Task: estimate the r2SCAN-D4/SMD//B3LYP-D4 result for the breaking of the Si-N bond in a cluster model of SiBN, Si(NH₂)₃-NHBH₂, on reaction with HF in the aqueous phase (extra explicit waters: 3, etchant: 1 M, mechanism: associative) (remark: this method missed its lab check; probably overstates the barrier, as another protonated group would leave first; ωB97M-V's Si-N barriers are far below those from measured etch rates).
Answer: Gibbs energy barrier at 25 °C (largest rise from the reactants or any minimum reached first, even off the path) 86.8 kJ/mol and log10 of the Eyring rate per bond in s⁻¹ (25 °C, 1 mol/L of etchant) -2.4

Task: estimate the LC-ωPBE-D3(BJ)/SMD//B3LYP-D4 result for the aqueous cleavage of the Si-Si bond of SiH3-SiH3 (a cluster model of silicon) by F⁻ (extra explicit waters: 3, etchant: 1 M, mechanism: associative) (remark: this method missed its lab check).
Answer: Gibbs energy barrier at 25 °C (largest rise from the reactants or any minimum reached first) 111.0 kJ/mol and log10 of the Eyring rate per bond in s⁻¹ (25 °C, 1 mol/L of etchant) -6.6

Task: estimate the ωB97M-V/SMD//B3LYP-D4 result for Si–Si bond breaking by NH₃ attack on SiH(SiH₃)₂-SiH₃ in water (cluster model for Si) (3 additional explicit waters, etchant concentration 1 mol/L, direct mechanism with no adduct formation, alternative to the lowest-energy path located) (remark: this method missed its lab check; rough, as a constrained structure stands in for a saddle).
Answer: Gibbs energy barrier at 25 °C (largest rise from the reactants or any minimum reached first) 159.0 kJ/mol

Task: estimate the PBE0-D3(BJ)/SMD//B3LYP-D4 result for the aqueous oxidation of the Si-Si bond of Si(SiH3)F2-SiH3 (a cluster model of silicon) by peracetic acid with HF (3 further explicit waters, etchant at 1 mol/L, its parts already together, multistep oxidation) (remark: this method missed its lab check).
Answer: Gibbs energy barrier at 25 °C (largest rise from the reactants or any minimum reached first) 49.6 kJ/mol and log10 of the Eyring rate per bond in s⁻¹ (25 °C, 1 mol/L of preassociated etchant) 4.1

Q: What does ωB97M-V/SMD//B3LYP-D4 give for the aqueous cleavage of the Ge-Ge bond of GeH2(GeH3)-GeH3 (a cluster model of germanium) by two HF (3 further explicit waters, etchant at 1 mol/L, its parts already together, direct path with no adduct) (remark: this method missed its lab check; ωB97M-V's barriers for Ge and SiGe are far above those from measured etch rates)?
A: The Gibbs energy barrier at 25 °C (largest rise from the reactants or any minimum reached first) is 163.2 kJ/mol and the log10 of the Eyring rate per bond in s⁻¹ (25 °C, 1 mol/L of preassociated etchant) is -15.8.

Q: What does PBE0-D3(BJ)/SMD//B3LYP-D4 give for the H₂O₂-induced oxidation in water of the Ga–As linkage in a Ga(OH)₂(H₂O)–AsH₂ cluster representing GaAs (stepwise oxidative pathway, 1 M etchant, 3 added explicit waters) (remark: this method missed its lab check; B3LYP-D4 and ωB97M-V disagree, so the saddle may be misplaced; the metal has fewer neighbors than in many solids, so may react far more easily than its film; the metal may hold too few waters; ωB97M-V's barriers on metals are below measured ones)?
A: The Gibbs energy barrier at 25 °C (largest rise from the reactants or any minimum reached first) is 96.3 kJ/mol and the log10 of the Eyring rate per bond in s⁻¹ (25 °C, 1 mol/L of etchant) is -4.1.

Task: estimate the LC-ωPBE-D3(BJ)/SMD//B3LYP-D4 result for the aqueous cleavage of the Si-O bond of Si(CH3)3-OSi(OH)3 (a cluster model of a silylated oxide or low-k film) by HCl (3 further explicit waters, etchant at 1 mol/L, its parts already together, direct path with no adduct) (remark: this method missed its lab check).
Answer: Gibbs energy barrier at 25 °C (largest rise from the reactants or any minimum reached first) 104.3 kJ/mol and log10 of the Eyring rate per bond in s⁻¹ (25 °C, 1 mol/L of preassociated etchant) -5.5

Task: estimate the DLPNO-CCSD(T)/CBS//B3LYP-D4 plus ωB97M-V/SMD solvation result for Si nitride Si-N scission by H₃PO₄ (Si(NH₂)₂F-NHSiH₃ cluster, aqueous phase) (no further explicit waters, etchant at 1 mol/L, an alternative to the lowest path found, associative path) (remark: this method missed its lab check; ωB97M-V's Si-N barriers are far below those from measured etch rates).
Answer: Gibbs energy barrier at 25 °C (largest rise from the reactants or any minimum reached first) 54.0 kJ/mol

Q: What does r2SCAN-D4/SMD//B3LYP-D4 give for the aqueous cleavage of the Si-O bond of Si(OH)2-O in the ring Si(OH)2O(Si(OH)2O) (a cluster model of strained SiO2) by HF2⁻ (extra explicit waters: 3, etchant: 1 M, mechanism: associative) (remark: this method missed its lab check)?
A: The Gibbs energy barrier at 25 °C (largest rise from the reactants or any minimum reached first) is 18.5 kJ/mol and the log10 of the Eyring rate per bond in s⁻¹ (25 °C, 1 mol/L of etchant) is 9.6.

Task: estimate the ωB97M-V/SMD//B3LYP-D4 result for the aqueous cleavage of the Si-Si bond of Si(SiH3)(PH2)(OH)-SiH3 (a cluster model of silicon with phosphorus) by F⁻ (3 additional explicit waters, etchant concentration 1 mol/L, associative mechanism, alternative to the lowest-energy path located) (remark: this method missed its lab check).
Answer: Gibbs energy barrier at 25 °C (largest rise from the reactants or any minimum reached first) 65.9 kJ/mol

Q: What does PBE0-D3(BJ)/SMD//B3LYP-D4 give for Ge-H scission by OH⁻ (aq., Ge(SiH₃)F₂-H cluster for SiGe) (3 additional explicit waters, etchant concentration 1 mol/L, associative mechanism, alternative to the lowest-energy path located) (remark: this method missed its lab check; rough, as a constrained structure stands in for a saddle; ωB97M-V's barriers for Ge and SiGe are far above those from measured etch rates)?
A: The Gibbs energy barrier at 25 °C (largest rise from the reactants or any minimum reached first) is 122.8 kJ/mol.

Q: What does ωB97M-V/SMD//B3LYP-D4 give for the aqueous cleavage of the Si-N bond of Si(NH2)3-NHCH3 (a cluster model of SiCN) by acid hydrolysis with H3O⁺ (3 further explicit waters, etchant at 1 mol/L, associative path) (remark: this method missed its lab check; probably overstates the barrier, as another protonated group would leave first; ωB97M-V's Si-N barriers are far below those from measured etch rates)?
A: The Gibbs energy barrier at 25 °C (largest rise from the reactants or any minimum reached first) is 41.6 kJ/mol and the log10 of the Eyring rate per bond in s⁻¹ (25 °C, 1 mol/L of etchant) is 5.5.